* IrN2 (space group P2_1/c), B(i) center: DFT (r2SCAN) volume change on inserting one B atom 11.3 Å³
* beta-CdP2 (space group P4_32_12), B(i) center: DFT (r2SCAN) volume change on inserting one B atom 15.3 Å³, difference in total cell magnetic moment (with minus without one interstitial B atom) 1 μB
* LaPt3Al2 (space group P6/mmm), B(i) center: DFT (r2SCAN) volume change on inserting one B atom 12.5 Å³, difference in total cell magnetic moment (with minus without one interstitial B atom) 0.00 μB
* Cu7Ge (space group Fm-3m), B(i) center: DFT (r2SCAN) volume change on inserting one B atom 10.6 Å³, difference in total cell magnetic moment (with minus without one interstitial B atom) 0.00 μB
* RuSi2 (space group Cmce), B(i) center: DFT (r2SCAN) volume change on inserting one B atom 8.6 Å³, difference in total cell magnetic moment (with minus without one interstitial B atom) 0.00 μB
* ordered Mg0.5Cd0.5O (space group R-3m), B(i) center: DFT (r2SCAN) volume change on inserting one B atom 23.5 Å³, difference in total cell magnetic moment (with minus without one interstitial B atom) 0.00 μB
* ilmenite LiNbO3, B(i) center: DFT (r2SCAN) volume change on inserting one B atom 3.0 Å³, difference in total cell magnetic moment (with minus without one interstitial B atom) 1 μB
* ZnRuO4 (space group P2/c), interstitial B: DFT (r2SCAN) volume change on inserting one B atom 8.7 Å³, difference in total cell magnetic moment (with minus without one interstitial B atom) 1.06 μB
* Hg4BeSe5 (space group I-4), B(i) center: r²SCAN+rVV10 volume change on inserting one B atom 3.6 Å³, difference in total cell magnetic moment (with minus without one interstitial B atom) 0.00 μB
* higher manganese silicide Mn4Si7, B(i) center: DFT-PBEsol volume change on inserting one B atom 5.9 Å³, difference in total cell magnetic moment (with minus without one interstitial B atom) 1.75 μB
* thortveitite-type Sc2Ge2O7, B(i) center: DFT (r2SCAN) volume change on inserting one B atom 1.0 Å³, difference in total cell magnetic moment (with minus without one interstitial B atom) 1 μB
* Ti2SiC (space group P6_3/mmc), B(i) center: DFT (r2SCAN) volume change on inserting one B atom 1.3 Å³, difference in total cell magnetic moment (with minus without one interstitial B atom) 0.00 μB